DFT results

Ba8Au5Ag in I-4, neutral Ba vacancy (next to 3 Au), 28-atom cell, from the pure elements by r²SCAN => formation energy 1.2 eV
Mg3Mn2SnBr18 in P-1 by HSE06 (remark: doubtful: it includes the strain energy of another functional's geometry) => ΔH_mix relative to MgSnBr6 (R-3) and MgMnBr6 (R-3) 3.092 meV per atom
Al2In2P3As in Fmm2, #42, Te_As center, 1 in 4 by GGA-PBEsol => energy of substitution 1.0 eV
SnAuPt6 in P4/mmm, #123, Au_Sn^{0} center, 32-atom cell, from the pure elements by PET-MAD-S 1.6 (machine-learned potential) => formation energy 2.0 eV
Sn3Mg4Sr2Ge in C222, #21 by MS-B86bl => density of states N(E) averaged over approximately E_F ± 0.4 eV 0.238 states/eV per atom
Zr3N2 in R-3c, #167, V_Zr^{0} center, 30-atom cell, N-rich by PET-MAD-S 1.6 (machine-learned potential) => formation energy 1.4 eV
(010) Al5P2As2Sb surface in Cm, #8, 8.0 Å film by HSE06 => E_vac − E_CBM 4.1 eV
NbSe2 in P6_3/mmc, #194, Pt_Nb center (site 2 of 2), 1 in 16 by HSE06+D3(BJ) (remark: doubtful: the cells may differ in a second way, such as a distortion that only some of them made, so their differences needn't come from the stated change) => density of states N(E) averaged over approximately E_F ± 0.4 eV 0.366 states/eV per atom
GaAlAs2 in P-3m1, (11-20) surface, 11.2 Å film by SCAN+rVV10 => density of states N(E) averaged over approximately E_F ± 0.2 eV 0.283 states/eV per atom
ZrMo2N3 in P63/mcm by BLYP => density of states N(E) averaged over approximately E_F ± 0.4 eV 0.470 states/eV per atom
(100) In6Pt4Ba surface in I-42m, #121, 10.6 Å film by HISS => density of states N(E) averaged over approximately E_F ± 0.2 eV 0.429 states/eV per atom
Ge2SiC in Pm by r²SCAN+D3(BJ)+SOC => density of states N(E) averaged over approximately E_F ± 0.4 eV 0.066 states/eV per atom
SnCu2Cl6 in R3, #146, O_Cl center (site 2 of 2), 1 in 24 by optPBE-vdW => net spin magnetic moment per cell 0.998 μ_B, highest spin moment of any atom 0.355 μ_B
NbCa6O8 in Fm-3m, #225, V_O^{0} center (5-fold site), 30-atom cell by GGA-PBEsol => density of states N(E) averaged over approximately E_F ± 0.4 eV 0.372 states/eV per atom
Bi2InSbSTe5 in Pm by PBEsol+D3(BJ) (remark: doubtful: the gap is so narrow that the bands may be inverted) => directional harmonic mean hole mass ⟨1/m_h*⟩⁻¹ 0.243 m_0
Be2Zn4SeTe5 in Cm, Al substituting for Zn (site 4 of 4), 1 in 12 by LDA => calculated width of the largest electronic gap close to E_F 1.381 eV, calculated electronic gap between occupied and empty levels 0.000 eV
(110) BiRuSc2 surface in P4/mmm, #123, 4.6 Å film by LDA (remark: doubtful: it includes the strain energy of another functional's geometry) => surface formation energy 1.4 J/m^2
Sc4ZrAg3 in P4/mmm, Pt substituting for Ag (14-fold site), 1 in 12 by r²SCAN => density of states N(E) averaged over approximately E_F ± 0.4 eV 0.965 states/eV per atom
Cu3AsS4 in P-43m, F substituting for S, 1 in 16 by HSE06 => energy of substitution -1.9 eV
(100) Zn5Pd2Ir surface in I4/mmm, #139, 9.7 Å film by BLYP (remark: doubtful) => density of states N(E) averaged over approximately E_F ± 0.2 eV 0.389 states/eV per atom
LaY3Pd12 in P4/mmm, neutral Pd interstitial, 32-atom cell, from the pure elements by LDA (remark: doubtful: it includes the strain energy of another functional's geometry) => formation energy 0.5 eV
Al2CuAu7 in I4/mmm, #139 by r²SCAN => volume per atom 17 Å³/atom
TaAl6 in I4/mmm, (101) surface, 8.4 Å film by HSE06 => vacuum work function 4.0 eV
(110) PtTi surface in P4/mmm, #123, 17.7 Å film by MEAM (force field) => surface formation energy 2.9 J/m^2